Simulation summary

compound, symmetry, functional, result, observed
KCu5S3, P2/m, DFT-HSE06, calculated smallest valence-to-conduction band separation at the same k-point 1.13 eV, -
V2F9, P1, r2SCANh, calculated smallest valence-to-conduction band separation at the same k-point 0.94 eV; crystallographic density Dx 3.20 g/cm^3, -
CuScTe2, C2/m, DFT-HSE06, calculated smallest valence-to-conduction band separation at the same k-point 0.94 eV, -
LuYCl6, Cc, DFT-HSE06, calculated smallest valence-to-conduction band separation at the same k-point 6.26 eV, -
Ba2SrV2O8, R-3m, DFT-r2SCAN, calculated smallest valence-to-conduction band separation at the same k-point 4.21 eV, -
ordered CdTe0.75Se0.25, I-42m, DFT-HSE06, calculated smallest valence-to-conduction band separation at the same k-point 1.42 eV; crystallographic density Dx 5.60 g/cm^3; signed distance to the hull of all other phases (positive above) 7 meV/atom, -
NaBeP, P-6m2, DFT-HSE06, calculated smallest valence-to-conduction band separation at the same k-point 2.34 eV, -
CuNbBr6, R-3, DFT-HSE06, calculated smallest valence-to-conduction band separation at the same k-point 1.40 eV, -
ThNI, R-3m, r2SCAN+rVV10, calculated smallest valence-to-conduction band separation at the same k-point 2.22 eV, -
BiOF, P42/m, DFT-HSE06, calculated smallest valence-to-conduction band separation at the same k-point 4.27 eV; crystallographic density Dx 7.20 g/cm^3; signed distance to the hull of all other phases (positive above) 68 meV/atom, "BiOF (P4/nmm): band gap = 3.4 eV; BiOF (zavaritskite, P4/nmm): density = 9.21 g/cm³ (from X-ray cell)"
Mn4AsF5, C2, r2SCAN+U, calculated smallest valence-to-conduction band separation at the same k-point 2.20 eV, -
alpha-MgH2, P42/mnm, DFT-PBE, calculated smallest valence-to-conduction band separation at the same k-point 4.55 eV, -
Y3AsTe2Cl2, Cmmm, DFT-HSE06, calculated smallest valence-to-conduction band separation at the same k-point 1.47 eV, -
Cs2PaF7, Pmmn, DFT-r2SCAN, calculated smallest valence-to-conduction band separation at the same k-point 5.14 eV, -
InGeTe3, R-3, DFT-HSE06, calculated smallest valence-to-conduction band separation at the same k-point 1.28 eV, -
TiAs2Se2S3, C2, DFT-HSE06, calculated smallest valence-to-conduction band separation at the same k-point 0.91 eV, -
Zn2In2Te5, C2, DFT-HSE06, calculated smallest valence-to-conduction band separation at the same k-point 1.70 eV, -
CuNbCl6, R3, DFT-HSE06, calculated smallest valence-to-conduction band separation at the same k-point 1.91 eV, -
TlCdVO4, R3, DFT-HSE06, calculated smallest valence-to-conduction band separation at the same k-point 4.52 eV, -
TaSiICl7, Pm, DFT-HSE06, calculated smallest valence-to-conduction band separation at the same k-point 2.30 eV, -
FeOF, P31m, DFT-HSE06, calculated smallest valence-to-conduction band separation at the same k-point 3.92 eV; crystallographic density Dx 4.62 g/cm^3, "FeOF (rutile, P42/mnm): density = 4.58 g/cm³ (X-ray density, X-ray cell)"
Sr2CrRuO6, P4/mcc, r2SCAN+U, calculated smallest valence-to-conduction band separation at the same k-point 0.81 eV, -
CuHgReO4, F-43m, DFT-HSE06, calculated smallest valence-to-conduction band separation at the same k-point 3.22 eV, -
SnIrS, P21/c, DFT-HSE06, calculated smallest valence-to-conduction band separation at the same k-point 1.48 eV, -